First-principles data

With HSE03, we obtain for CaLuGaSi in Amm2 a calculated VBM–CBM gap of 0.0 eV.